First-principles data

[PBE0-D3(BJ)//ωB97X-D3(BJ)] gaseous CuCl(OH2), name: aquachlorocopper (remark: not checked against measurements): vertical electron affinity = 0.55 eV, adiabatic electron affinity (the anion is in loosely held pieces) = 0.68 eV, anion vertical detachment energy (the anion is in loosely held pieces) = 1.95 eV
[PBEsol ΔSCF on r2SCAN+rVV10 geometries] amorphous HfO2 with 6.7 OH per nm², C atom (bonded to 3 H and Al; C-Al 1.96 Å) of intact adsorbed AlMe2Cl, coverage 0.84 per nm² (remark: not checked against measurements; one small patch, and a learned potential made the glass): core-level C 1s binding-energy shift (relative to C bonded to 3 H and Al in gaseous AlMe2Cl) = -2.41 eV
[r²SCAN] zinc-blende boron monophosphide (F-43m, No. 216), Ge_B, charge state +1: distance from Ge to P (the 4 nearest P) = 2.21 Å, stretching force constant between Ge and P (the 4 nearest P) = 14.5 eV/Å²
[HSE06-D3(BJ)//r2SCAN+rVV10 with a ωB97M-V cluster correction] β-Si3N4(10-10) slab capped with 4.5 NH2/nm² and 4.5 NH/nm², etch step (*N)3Si(NH2) + HF(g) + NH3(g) → (*N)3SiF + NH3(g) + NH3(g) (HF replacing NH2, with NH3 as the proton's relay), periodic slab with a lateral area of 1.32 nm² (remark: r2SCAN+rVV10 missed its lab check on barriers): activation barrier (from an intermediate) = 0.77 eV, transition-state energy (relative to the separated reactants) = -0.57 eV, reverse barrier (from the adsorbed products) = 1.10 eV, overall barrier (largest rise from any state to a later one, desorption included) = 0.77 eV
[B2GP-PLYP-D3(BJ)//ωB97X-D3(BJ)] gas-phase dissociative electron attachment e⁻ + SnCl4(NMe3) → SnCl3(NMe3) + Cl⁻ (remark: not checked against measurements): thermochemical threshold energy at 0 K = -0.23 eV
[r2SCAN on r2SCAN+rVV10 geometries] α-cristobalite SiO2(101) slab with single (Q3) silanols at a coverage of 4.9 nm⁻², C atom (in a molecule with no bond to the surface; bonded to 2 H, O and C; one of 4 alike) of intact adsorbed Si(OEt)4, surface concentration Γ = 0.61 nm⁻²: Bader charge of C (ground state) = 0.51 e, Bader charge of C (with the core hole, counting its charge) = -0.59 e, adsorbate's gain of Bader electrons with the core hole (which overstates the charge transfer) = 0.04, range of the initial-state C 1s shifts over the like atoms (highest less lowest) = 0.32 eV
[a mean-field microkinetic model on rev-vdW-DF2 (worse than guessing on published processes)] Mo deposition on an Mo(110) substrate by thermal ALD with sequential exposures to Mo(C6H6)2 and then N2H4, doses: 10 Pa for 2 s then 100 Pa for 10 s, with 5 s purges (remark: this model missed its lab check; the model has no sink for the precursor's carbon, so any that stays limits growth; saturation is unsure, as dense layers rebuild the surface; no growth of Mo, with solid MoN favoured; that may be false, as this functional puts deposition too far uphill; not yet steady; the lack of growth may be false, as a ligand can't leave in the model): net Mo growth per cycle (100 °C) = 0.00 atoms/nm²
[PBEsol + Landauer transport] the Σ57 (445)[1-10] symmetric tilt grain boundary in CsCl-type RuAl (remark: the same calculation in r2SCAN missed its lab check on pure metals' clean boundaries): specific resistance = 1.32 fΩ m², mean electron reflection probability = 64.6 %, Landauer conductance per area = 0.4907 ×10¹⁵ S/m²
[r2SCAN+rVV10] F-covered monoclinic ZrO2(-111), 18.0 F atoms/nm², reaction Zr(NMe2)3* + F* + Ga(NMe2)3(g) → Zr(NMe2)4* + GaF(NMe2)2(g) at a top Zr atom (originally bonded to already come out onto the surface, 6.4 Å from its site, and has 6 F), rebuilt surface, 1.33 nm² simulation cell (remark: not checked against measurements; a state may be metastable; includes a rearrangement of the surface; the surface has many rebuilt forms, and lower ones may exist; the surface is metastable, as it has a lower form): reaction energy of the ligand's uptake = -0.08 eV
[LAK on r2SCAN geometries] amorphous InGaZnO4 of low density (5.24 g/cm³), Zn atom (bonded to 4 O at 1.94 to 2.00 Å), defect-free, quenched sample 7 (remark: such values missed their lab check; a learned potential made the glass): quadrupole coupling C_Q of ⁶⁷Zn = -10.1 MHz
[r2SCAN+rVV10] Si0.5Ge0.5(100)-(2×1) with H-capped dimers (one H per dimer atom) and adsorbed AlCl3, molecular adsorption, coverage 0.82 nm⁻² (remark: one random arrangement of the alloy): net Bader charge on the adsorbate = -0.03 e, vacuum level shift on adsorption = 0.77 eV
[ωB97M-V/SMD//B3LYP-D4] the aqueous cleavage of the B-F bond of [B(OH)F2-F]⁻ by OH⁻, 3 further explicit waters, etchant at 1 mol/L, dissociative path (remark: this method missed its lab check; the change with temperature is unreliable; continuum solvation is poor at so high a charge): Gibbs energy barrier at 80 °C (largest rise from the reactants or any minimum reached first) = 93.9 kJ/mol, log10 of the Eyring rate per bond in s⁻¹ (80 °C, 1 mol/L of etchant) = -1.0
[HSE06] H interstitial near the interface between HfO2/SiO2 and Si0.75Ge0.25(001) strained to Si, within Si0.75Ge0.25 at 6.6 Å from interface 4, formed by its lower (001) surface and SiO2, with bonds to 2 Si and 1 Si in charge states +1 and -1, respectively (remark: one site in one model): net spin moment (charge state +1) = 0.00 μB, length of the H atom's shortest bond, to Si (charge state +1) = 1.592 Å, intrinsic atomic orbital (IAO) charge of the H atom (charge state +1) = -0.14 e
[BEEF-vdW on rescaled rev-vdW-DF2 geometries] substitutional B at the Rh site 0.2 Å below the Al/Rh-terminated RhAl(110) surface (remark: the same calculation in rev-vdW-DF2 missed its lab check on pure metals): substitution energy (B taken from gaseous BH3 minus 3/2 H2, Rh returned to solid Rh) = 2.50 eV, segregation energy (from the like site 4.3 Å deep, negative if this site is favored) = -1.19 eV
[transition-state theory on r2SCAN+rVV10] amorphous phase of HfSiO4, reaction Hf-O + NH3 → Hf-NH2 + H-O of one molecule with one Hf-O bond, local geometry of one site picked for low-energy transition and final states: 1.97 Å bond from the attacked Hf (6 O ligands) to the leaving O (bound to 2 Hf, 107° apart) (remark: not checked against measurements; a learned potential made the glass; other bonds change too; includes the molecule's move from another atom, where it may react more easily; the attacked bond doesn't fully break; no tunnelling or back reaction): log10 of the prefactor in s⁻¹ (including the zero-point term, 25 °C) = 14.9, log10 of the prefactor in s⁻¹ (including the zero-point term, 400 °C) = 13.7, log10 of the prefactor in s⁻¹ (including the zero-point term, 900 °C) = 13.4
[HSE06] diamond cubic elemental silicon (Fd-3m, No. 227), S_Si-V_Si associate, total magnetization (μB): 1 for q = +1, 0 for q = 0 (remark: the spin is unsure): transition level above valence band (+1/0) = 0.57 eV, transition level below conduction band (+1/0) = 0.57 eV
[HSE06 on r2SCAN+rVV10 geometries] one layer of MoS2 placed on one layer of In2Se3 in its polar α phase, √7×√7 on 2×2 cells, rotated by 19°, the polar layer strained to fit, the polar layer's dipole away from MoS2, which lies on its sixfold side (remark: not checked against measurements): valence band maximum relative to the vacuum above (at K in the supercell's folded zone) = -6.384 eV, share of the valence band maximum on layer 1 from the bottom = 0.00 %, share of the valence band maximum on layer 2 from the bottom = 100 %, conduction band minimum relative to the vacuum above (at Γ in the supercell's folded zone) = -5.654 eV, share of the conduction band minimum on layer 1 from the bottom = 92 %, share of the conduction band minimum on layer 2 from the bottom = 8 %
[RPBE] (1 1 12)[1-10] symmetrical tilt grain boundary in C11b WSi2 (remark: not checked against measurements): work of separation = 2.40 J/m²
[transition-state theory on ωB97M-V//r2SCAN+rVV10] amorphous-phase HfF4, ligand transfer F* + SiCl4 → Cl* + SiFCl3, which hands Cl to a top Hf atom (originally bonded to 6 F), lateral cell area of 1.39 nm² (remark: r2SCAN+rVV10 missed its lab check on barriers; one site of one small amorphous model): log10 of the rate of crossing the barrier in s⁻¹ (from the gas at 1 Torr, per free site, 150 °C) = -2.2, log10 of the rate of crossing the barrier in s⁻¹ (from the gas at 1 Torr, per free site, 250 °C) = -1.7, log10 of the rate of crossing the barrier in s⁻¹ (from the gas at 1 Torr, per free site, 350 °C) = -1.4, log10 of the rate constant of crossing the barrier in s⁻¹ (from the adsorbed state, 150 °C) = 3.1, log10 of the rate constant of crossing the barrier in s⁻¹ (from the adsorbed state, 250 °C) = 4.6, log10 of the rate constant of crossing the barrier in s⁻¹ (from the adsorbed state, 350 °C) = 5.6
[B3LYP-D4/C-PCM] first transition state (TS1) along the pathway by which HCl breaks the Sc–N bond of Sc(OH)2(H2O)-NHSc(OH)2(H2O) (a cluster representing ScN) in water, 3 further explicit waters, etchant at 1 mol/L, its parts already together, a path on which the metal first binds the new group; at this point: Sc-Cl forms: Sc-N distance (bond to the leaving group) = 2.178 Å, magnitude of the imaginary frequency = 66 cm-1, Sc-Cl distance (forming bond) = 3.450 Å, angle between the forming bond and the bond to the leaving group = 82 degrees
[ωB97M-V/SMD//B3LYP-D4] the aqueous oxidation of the Ge-Si bond of GeH(OH)2-SiH3 (a cluster model of SiGe) by H2O2, 3 further explicit waters, etchant at 1 mol/L, multistep oxidation (remark: this method missed its lab check; no saddle was found, so a constrained structure stands in for it): electronic energy of the third transition state relative to the separated reactants (Si-O forms) = -18.9 kJ/mol
[HSE06 on r2SCAN+rVV10 geometries] polar orthorhombic (Pca21) ZrO2 with Mn on 3.12% of the cation sites and compensating vacancies on 1.56% of the O sites, fully relaxed at zero stress, one Zr31MnO63 special quasirandom structure, uniform switching path that exchanges the polar and spacer layers: theoretical band gap (at the transition state) = 3.9 eV
[ωB97X-D3(BJ)] gaseous SnCl3(OtBu)⁺, doublet, cation of: (tert-butoxo)trichlorotin (remark: the ion is at best metastable): Hirshfeld charge on the Sn atom = 0.68 e, least positive Hirshfeld charge on one Cl atom = -0.06 e, most positive Hirshfeld charge on one Cl atom = -0.05 e, Hirshfeld charge on the tert-butoxo ligand = 0.50 e, Hirshfeld spin population on the Sn atom = 0.01, lowest Hirshfeld spin population on one Cl atom = 0.00
[r²SCAN] S substituting for Si at the metastable form of the coincidence interface of tetragonal MoSi2(110) with O-terminated α-quartz SiO2(0001), substitution at the most open Si site, coverage one solute per 1.59 nm², 9 and 7 surface cells matched, relative rotation 19°, SiO2 strained 4.4% and 4% (remark: not checked against measurements; an idealized interface, with no sites tried inside the SiO2; the partner has distorted; the clean interface may be only metastable; the host has moments that may be an artifact): segregation energy from a substitutional site in bulk MoSi2 (negative if bound) = -2.64 eV
[RPBE//rev-vdW-DF2] reaction Ni(CH2CHCH2)(Cp)* → Ni(cyclo[CCHCHCHCH])(CH2CHCH2)* + H* on Al/Ni-terminated NiAl(110) precovered with 12.8 Al per nm², simulation cell of 0.94 nm² in the surface plane (remark: the surface itself rearranges; an adsorbed state may be short-lived): reverse activation barrier from the separately adsorbed products = 1.70 eV
[RPBE] cluster of 5 Mn atoms on W(110), most stable cluster geometry obtained, surface reaction not included (remark: the same calculation in r2SCAN+rVV10 missed its lab check): binding energy per atom against isolated adatoms (positive if bound) = 0.23 eV, energy to detach one atom as an isolated adatom = 0.41 eV, binding energy per atom against free atoms (positive if bound) = 3.28 eV, energy to split into adsorbed clusters of 3 and 2 atoms = 0.49 eV
[HSE06 ΔSCF] atomistic model 3 of SiO2 on the (001) surface of silicon, Si atom (bonded to 1 O at 1.64 Å and 3 Si at 2.33 to 2.35 Å; 2.9 Å from the defect's centre; 2.4 Å into the Si from the interface) at a regular Si-Si bond with added F (charge -1; 0.4 Å into the Si from the interface) in a stack (remark: atoms' shifts narrowly missed their lab check; one small model of the interface; the passivant doesn't stay bonded at the defect; the named bond stays whole, and another breaks; the frozen core made Si's shifts 12% too large in test molecules): core-level Si 2p binding-energy shift (relative to the same atom without the defect) = -0.32 eV
[B2GP-PLYP-D3(BJ)//ωB97X-D3(BJ)] the gas-phase ion-pair formation e⁻ + Cr(PF3) → Cr⁺ + PF3⁻ + e⁻ (remark: not checked against measurements): thermochemical threshold energy at 0 K = 7.18 eV
[PBEsol on r2SCAN geometries] boron nitride (F-43m, No. 216), sodium interstitial at an intrinsic-type stacking fault with (111) fault plane, charge state +1 (remark: not checked against measurements): segregation energy (on the lowest site in the fault, negative if bound, from the side of the polar fault on which the guest's energy is lower) = -1.959 eV
[HSE06 on r2SCAN geometries] amorphous InGaZnO_x (In/Ga/Zn molar ratio 1/1/2), Zn atom (neighbours O at 1.82, 1.91 and 2.13 Å; nearest metal Ga at 2.73 Å; 1.85 Å from the defect) at an O vacancy (charge +1; the missing O was bonded to 1 In and 3 Zn; nearest metals Zn at 1.9 Å, In at 1.9 Å, Zn at 2.3 Å, Zn at 2.5 Å and Zn at 3.5 Å) (remark: a learned potential made the glass; this form is never the stable one in HSE06): net s spin on the atom (in its PAW sphere) = 0.017 electrons, net p spin on the atom (in its PAW sphere) = 0.037 electrons, net d spin on the atom (in its PAW sphere) = 0.022 electrons
[r²SCAN] O vacancy close to the Si(001)/HfO2 interface, 0.3 Å into the amorphous HfO2 from interface 1, the upper (001) face of Si against HfO2, total charge 0, reaction: among the atoms of the O vacancy + H2, a step that breaks Si-H, Si-H and O-Hf and forms Si-H and Si-H (remark: one path at one site in one model; a more direct path may be much lower; not checked against measurements): forward barrier = 1.12 eV, reverse barrier = 0.82 eV
[HSE06] rhombohedral molybdenum(IV) sulfide, W_i (remark: a lower state may be missing; spin-orbit coupling matters here, and is left out; less sure for a partly filled d or f shell; this method missed its lab check): transition level above valence band (+2/+1) = 0.61 eV, transition level below conduction band (+2/+1) = 0.73 eV, transition level above valence band (+1/0) = 1.01 eV, transition level below conduction band (+1/0) = 0.33 eV